Calculations on the (100) surface of PdSn (Pnma) (6.1 Å film) with DFT (PBEsol) yield a work function of 4.32 eV. Calculations on the (100) facet of Y2Pd2Pb (P4/mbm) (film thickness 7.7 Å) with DFT (PBEsol) yield a work function of 3.27 eV. Calculations on the (11-20) facet of Hf2ZrCN (R3m) (film thickness 9.7 Å) with DFT (PBEsol) yield a work function of 3.46 eV. Calculations on a (110) surface slab of Na3Bi (thickness ≈ 13 Å, Au substituted for the outermost Na) with HSE06 hybrid DFT (remark: doubtful) yield a work function of 3.91 eV. With DFT-LDA, we obtain for a sheet of Fe2SSe (P4mm) (2 layers) (remark: doubtful) a work function of 4.57 eV. Calculations on the (100) facet of SrPdCdGa2 (P4/nmm) (film thickness 6.6 Å) with DFT (PBE) yield a work function of 3.51 eV. Calculations on the (001) facet of alpha-Sr2VO4 (film thickness 12.6 Å) with AM05 yield a work function of 1.23 eV. With rVV10, we obtain for a free-standing 2D crystal of Sn2S2SeTe (Cm) (1L nanosheet) (remark: doubtful) a work function of 5.75 eV.